When a neutral zirconium monovacancy (V_{Zr}) in CuZrSiAs in No. 129 (cell size N_atoms = 32) is calculated with GGA-PBEsol, the density of states within about 0.4 eV of the Fermi level is 0.275 states/eV per atom.
We ran GGA-PBEsol on selenium on the phosphorus site (Se_{P}) (next to 6 Al) in Al2ScP3 in No. 187 (site fraction 1/12) (remark: doubtful: the average over energy may be far from the value at the Fermi level itself, and can even change the other way) and found that its density of states within about 0.4 eV of the Fermi level is 0.220 states/eV per atom.
We ran r2SCAN meta-GGA on Zn2EuAs2 in No. 164 (remark: doubtful) and found that its density of states within about 0.4 eV of the Fermi level is 0.375 states/eV per atom and its spin polarisation near the Fermi level is 78.64 %.
When Hf4AgZnAl6 in C2/m is calculated with PW91, the density of states within about 0.4 eV of the Fermi level is 0.562 states/eV per atom.
We ran GGA-PBE on a neutral carbon monovacancy (V_{C}) (site 3 of 3) in Si5C3Ge2 in No. 8 (cell size N_atoms = 30) and found that its density of states within about 0.4 eV of the Fermi level is 0.220 states/eV per atom.
We ran GGA-PBE on Mg2Au3 in No. 164 and found that its density of states within about 0.4 eV of the Fermi level is 0.327 states/eV per atom.
We ran GGA-PBE on a neutral Al vacancy (site 2 of 2) in dhcp Al in P63/mmc (48-atom cell) and found that its density of states within about 0.4 eV of the Fermi level is 0.407 states/eV per atom.
We ran GFN1-xTB (tight binding) on phosphorus on the selenium site (P_{Se}) (site 1 of 4) in MoW2NbSe8 in No. 25 (site fraction 1/16) and found that its density of states within about 0.4 eV of the Fermi level is 0.503 states/eV per atom.
When Mn0.50Zn0.50 (alloy, β1, CsCl type, Pm-3m) is measured, the ordered moment is 3.4 μB (for Mn, canted, total Mn moment, neutron diffraction). When MnZn in Pm-3m is calculated with r2SCAN meta-GGA, the density of states within about 0.4 eV of the Fermi level is 0.538 states/eV per atom, the spin polarisation near the Fermi level is -39.26 % and the largest spin moment on one atom is 3.592 μB.
When manganese on the cobalt site (Mn_{Co}) in costibite CoSbS (site fraction 1/8) is calculated with revPBE, the density of states within about 0.4 eV of the Fermi level is 0.308 states/eV per atom, the spin polarisation near the Fermi level is -20.51 %, the net spin moment of the cell is 1.35 μB and the largest spin moment on one atom is 1.544 μB.
We ran rSCAN on a neutral oxygen interstitial defect (O_{i}) in GaInPSb in No. 156 (cell size N_atoms = 36) and found that its density of states within about 0.4 eV of the Fermi level is 0.136 states/eV per atom.
We ran GGA-PBEsol on chlorine on the oxygen site (Cl_{O}) (6-fold site) in RuHfSr2O6 in No. 87 (8.33% Cl doping) (remark: doubtful: the average over energy may be far from the value at the Fermi level itself, and can even change the other way) and found that its density of states within about 0.4 eV of the Fermi level is 0.338 states/eV per atom and its spin polarisation near the Fermi level is -62.96 %.
When molybdenum on the titanium site (Mo_{Ti}) in HfTi2CN2 in No. 164 (site fraction 1/8) is calculated with GGA-PBE, the density of states within about 0.4 eV of the Fermi level is 0.299 states/eV per atom.
We ran GGA-PBE on a neutral nickel monovacancy (V_{Ni}) (next to 4 Co and 8 Ni) in Ni6CoMn in No. 123 (cell size N_atoms = 32) and found that its density of states within about 0.4 eV of the Fermi level is 1.162 states/eV per atom, its spin polarisation near the Fermi level is -44.66 %, its net spin moment of the cell is 35.18 μB and its largest spin moment on one atom is 3.246 μB.
We ran GGA-PBEsol on Y2AlPbSi2 in P-1 and found that its density of states within about 0.4 eV of the Fermi level is 0.435 states/eV per atom.
We ran GGA-PBE on MoWTaP3 in No. 38 and found that its density of states within about 0.4 eV of the Fermi level is 0.406 states/eV per atom.